Simulation summary

[WC] TaVCN [P-3m1]: N(E) within ~0.2 eV of EF = 0.642 states/eV per atom
[DFT-HSE06] CsCl-type RhIn, -3% biaxial strain parallel to (001), zero out-of-plane strain: lowest zone-center optical phonon frequency (negative if imaginary) = 200.8 cm⁻¹